First-principles data

Task: estimate the rev-vdW-DF2 result for NH2NH on Ru(10-15) with preadsorbed ethylbenzene (1.8 molecules/nm²) (1.69 nm² cell, PhEt: ethylbenzene).
Answer: shortest bond from adsorbate N to surface Ru 2.14 Å, N-H bond length within the adsorbate 1.03 Å and N-N bond length within the adsorbate 1.45 Å